Simulation summary

| Crystal | Case | Method | Remark | Result |
|---|---|---|---|---|
| a Si dangling bond (backed by two Si and one O) near the interface of Al2O3 on Si(001) | 0.6 Å into the Si from interface 1, the upper (001) face of Si against Al2O3, total charge 0, reaction: Si-H + H2O → Si-OH + H2 | HSE06 | one path at one site in one model; not checked against measurements | energy of the reaction's starting structure, taking the isolated uncharged passivated site plus H$_2$O in vacuum as zero -0.03 eV; ΔE$_{TS}$ relative to a lone neutral passivated DB and H$_2$O gas 1.25 eV; FS energy vs. lone neutral passivated center and H$_2$O(g) 0.03 eV |
| Si_3≡C• defect near the interface of SiO$_2$ on the polar faces of 4H-SiC | 0.8 Å into the 4H-SiC from interface 2, the C face, (000-1), of 4H-SiC against SiO2, total charge 0, reaction: C-F + H2O → C-OH + HF | HISS | one path at one site in one model; the reactants have a lower arrangement; not checked against measurements | energy of the reaction's starting structure, taking the isolated uncharged passivated site plus H$_2$O in vacuum as zero -0.02 eV |
| near-interface Si dangling bond with three O back-bonds at SiO$_2$/Si-strained Si$_{0.75}$Ge$_{0.25}$(001) | 3.6 Å into the amorphous SiO2 from interface 2, total charge 0, reaction: Si-H + H2O → Si-OH + H2 | HSE06 | one path at one site in one model; an end point may not be fully relaxed; the path dips below its start; not checked against measurements | energy of the reaction's starting structure, taking the isolated uncharged passivated site plus H$_2$O in vacuum as zero -0.11 eV |
| Si_2O≡Si dangling bond near the interface in Si(001)/SiO$_2$/HfO$_2$ | 0.6 Å into the Si from interface 1, the upper (001) face of Si against SiO2, total charge 0, reaction: Si-H + H2O → Si-OH + H2 | HISS | one path at one site in one model; the molecule starts bonded to another atom; not checked against measurements | energy of the reaction's starting structure, taking the isolated uncharged passivated site plus H$_2$O in vacuum as zero -1.59 eV |
| (001) silicon with a Si$_4$O$_5$N$_2$ overlayer | Si dangling bond (backed by three Si, a model of the Pb1 centre) near the interface, 1.0 Å into the Si from interface 2, total charge 0, reaction: among the atoms of Si-F + H2O, a step that breaks Si-F and Si-O and forms Si-O and Si-F | r2SCAN+rVV10 | one path at one site in one model; not checked against measurements | energy of the reaction's starting structure, taking the isolated uncharged passivated site plus H$_2$O in vacuum as zero -0.54 eV; FS energy vs. lone neutral passivated center and H$_2$O(g) 0.26 eV |
| Si dangling bond with one Ge, one O and one Si neighbour near the interface of HfO$_2$/SiO$_2$ on (001)-oriented Si$_{0.75}$Ge$_{0.25}$ strained to Si | 0.6 Å into the Si0.75Ge0.25 from interface 1, the upper (001) face of Si0.75Ge0.25 against SiO2, total charge 0, reaction: Si-F + H2O → Si-OH + HF | RPBE | one path at one site in one model; not checked against measurements | energy of the reaction's starting structure, taking the isolated uncharged passivated site plus H$_2$O in vacuum as zero -0.98 eV; FS energy vs. lone neutral passivated center and H$_2$O(g) 0.83 eV |